Computed values

1. beta-Ga2O3, C_O-Li_i, minimum-energy configuration at every charge state: r²SCAN (remark: its two charges lie on unlike sites or axes; not checked against measurements) transition level (+/−) above E_v 2.41 eV, rate of change with pressure of E_T − E_V for the (+1/-1) level 13 meV/GPa, pressure dependence of the (+1/-1) level depth below E_C, d(E_C − E_T)/dP 32 meV/GPa
2. F-for-Se substitution in a freestanding 2H-phase MoSe2 monolayer: rev-vdW-DF2 (remark: such values missed their lab check) donor level (+/0) above E_v 0.77 eV, donor level (+/0) below E_c 0.72 eV, (+1/0) charge transition level relative to the vacuum level -4.76 eV, acceptor level (0/−) above E_v 1.73 eV, acceptor level (0/−) below E_c -0.24 eV, (0/-1) charge transition level relative to the vacuum level -3.80 eV
3. interstitial molybdenum within the layer of free-standing single-layer 2H-MoS2: r2SCAN+rVV10 (remark: the same atoms are lower as another defect; such values missed their lab check) donor level (+/0) above E_v 0.24 eV, donor level (+/0) below E_c 1.53 eV, (+1/0) charge transition level relative to the vacuum level -5.92 eV, acceptor level (0/−) above E_v 1.98 eV, acceptor level (0/−) below E_c -0.21 eV, (0/-1) charge transition level relative to the vacuum level -4.18 eV
4. Sn-for-W substitution in a freestanding 2H-phase WSe2 monolayer: rev-vdW-DF2 (remark: such values missed their lab check) donor level (+/0) above E_v 0.02 eV, donor level (+/0) below E_c 1.58 eV, (+1/0) charge transition level relative to the vacuum level -5.29 eV, acceptor level (0/−) above E_v 0.80 eV, acceptor level (0/−) below E_c 0.79 eV, (0/-1) charge transition level relative to the vacuum level -4.51 eV
5. sinoite (Si2ON2), W_i: r2SCAN with HSE06 band edges (remark: a lower state may be missing; spin-orbit coupling matters here, and is left out; less sure for a partly filled d or f shell; an unsure finite-size correction; the host's gap may be too narrow) triple donor level (3+/2+) above E_v 1.46 eV, triple donor level (3+/2+) below E_c 5.15 eV, triple acceptor level (2−/3−) above E_v 5.62 eV, triple acceptor level (2−/3−) below E_c 1.00 eV
6. c-In2O3, v_In, on In bonded to 6 O at 2.19 Å on average, magnetization 1 μB per cell at charge 0 and 0 μB per cell at charge -1: HISS (remark: one charge is never the lowest (negative U); this method missed its lab check) acceptor level (0/−) above E_v 2.62 eV, acceptor level (0/−) below E_c 0.93 eV
7. C (Fd-3m), Se on C's site: HSE06 (remark: the host's gap may be too narrow) double donor level (2+/+) above E_v 2.88 eV, double donor level (2+/+) below E_c 2.41 eV, donor level (+/0) above E_v 3.86 eV, donor level (+/0) below E_c 1.43 eV, acceptor level (0/−) above E_v 5.14 eV, acceptor level (0/−) below E_c 0.16 eV
8. fluorite CaF2, Ni_i: r2SCAN with HSE06 band edges (remark: a lower state may be missing; less sure for a partly filled d or f shell; an unsure finite-size correction; the carriers may be the host's own; a charge may not be stable; the host's gap may be too narrow) triple donor level (3+/2+) above E_v 0.69 eV, triple donor level (3+/2+) below E_c 8.76 eV